First-principles data

amorphous In-Ga-Zn oxide (In:Ga:Zn = 1:3:2), O atom (bonded to 1 In and 2 Ga at 1.79 to 2.17 Å), defect-free, quenched sample 8 by HSE06 on r2SCAN geometries (remark: such values missed their lab check; a learned potential made the glass; the sign means little, as η is near 1) -> C_Q (e²qQ/h) of ¹⁷O -5.59 MHz